Simulation summary

compound & symmetry & case & theory & remark & substitution energy [eV] \\
\hline
trinickel tetrasulfide & I4$_1$/amd & manganese dopant on a nickel site (4-fold site), 1 in 12 & r²SCAN & - & 0.24 \\
AuSnAs & P3m1 & Pb substituting for Sn, 1 in 9 & BEEF-vdW & doubtful: it includes the strain energy of another functional's geometry & 0.26 \\